Calculated properties

crystal  space group  system  theory  remark  work function [eV]  experiment
NiTeS  P3m1, #156  atomically thin sheet, 1L  r2SCAN  doubtful  4.46  -
NiBi2  Pa-3  (110) surface, 9.2 Å film  HSE06  -  4.09  -
lanthanum palladium germanide LaPdGe2  Cmcm, #63  (001) surface plane, 8.8 Å thick  HISS  -  3.92  -
niobium molybdenum selenide NbMo2Se6  Cm, #8  atomically thin sheet, 1L  rVV10  -  5.49  -
barium palladium boride BaPd4B  Pnma, #62  (001) surface plane, 11.9 Å thick  r2SCAN+SOC  -  2.89  -
intermetallic ScPd6Sn2  P-62m, #189  (10-10) surface plane, 19.4 Å thick  r2SCAN  -  4.68  -
MgSc3In2  -  (110) film, about 8 Å thick, with Al for the outermost In  LDA  -  3.98  -
intermetallic MgSc2Pd3  P-3m1, #164  (10-10) surface plane, 11.9 Å thick  PBEsol  -  3.64  -
intermetallic MgRhPdZn  F-43m, #216  (110) surface plane, 8.6 Å thick  MVS  -  4.35  -
SrCuCo2F8  Cmmm  (010) surface, 3.6 Å film  PBEsol  -  5.21  -
intermetallic ZrNi5Al4  P4/mmm, #123  (110) surface plane, 4.1 Å thick  LDA  -  4.33  -
RaMnSbF  P4/nmm, #129  (100) surface plane, 9.0 Å thick  HSE06  not the ground state; doubtful  2.46  -
intermetallic Au2Cu3Al2  -  thin film exposing the (001) face, thickness: approx. 13 Å, indexing: ordered cell, substitution: In for outermost Al  HISS  doubtful  4.26  -
intermetallic MgRuGa  -  thin film exposing the (110) face, approximately 14 Å thick, with Sn on the outermost Ga sites  HSE06  -  4.30  -
Mg3Ag2Ga9  C2/m  (010) surface, 9.6 Å film  r2SCAN+SOC  -  4.44  -
intermetallic BaTiBi3  P6_3/mmc, #194  (10-10) surface plane, 6.5 Å thick  PBEsol  -  3.83  -
intermetallic La4RuAu  C2/c, #15  (110) surface plane, 13.9 Å thick  HSE06  -  2.71  -
intermetallic BaPdSn3  -  thin film exposing the (100) face, approximately 10 Å thick, with Au on the outermost Pd sites  LDA  -  3.92  -
intermetallic Ca2Pd2Cu  Immm, #71  (100) surface plane, 6.4 Å thick  HSE06  -  3.27  -
palladium aluminum germanide Pd7AlGe2  I4/mmm, #139  (100) surface plane, 8.0 Å thick  HISS  -  4.75  -
intermetallic BaYBi  I4/mmm, #139  (100) surface plane, 7.3 Å thick  GAM  -  2.80  -
ScGe2  Cmcm  (100) surface, 5.8 Å film  LDA  -  4.20  -
Ni3Sn2Sb2  Cm  (010) surface, 4.0 Å film  r2SCAN  -  4.60  -
TiBi4  P4/mcc  (101) surface, 8.9 Å film  HSE06  -  4.21  -
Ag  Fm-3m, #225  (311) surface plane, 15.9 Å thick  HSE06  -  3.98  Ag (Fm-3m): work function = 4.7 eV (mean of literature values)
Co2Pt2NiAl  -  (010) film, about 7 Å thick (on the ordered crystal's own axes), with Cu for the outermost Al  HISS  doubtful  4.46  -
intermetallic La3Ni7Cu2  C2/m, #12  (100) surface plane, 4.1 Å thick  r2SCAN  -  3.36  -
intermetallic Ti2WCu4Al  P2_1/m, #11  (010) surface plane, 8.3 Å thick  r2SCAN  -  3.85  -
CaIrCoSi2  I-4m2  (100) surface, 7.9 Å film  optB88-vdW  -  3.98  -
intermetallic Ti4Ta4W3  C2/m, #12  (110) surface plane, 8.9 Å thick  r2SCAN  -  4.35  -
La8Ag2Al  C2/m  (110) surface, 9.8 Å film  r2SCAN  -  2.69  -
cesium bismuth fluoride Cs2BiF6  Fm-3m, #225  (111) surface plane, 16.1 Å thick  r2SCAN+SOC  -  5.59  -